| formula | space group | functional | volume [Å³/atom] |
|---|---|---|---|
| monoclinic LiLu2RuO6 | P2_1/c | r²SCAN | 11 |
| monoclinic Tl2SnPbSe3 | Cm | GGA-PBEsol | 29 |